With DFT (PBE), we obtain for Nb4C2Te3 (P-6m2, No. 187) a density of 7.20 g/cm³, an energy above competing phases of 72 meV/atom, a cohesive energy of 6.13 eV/atom and a states at Fermi level of 0.69 per eV per atom.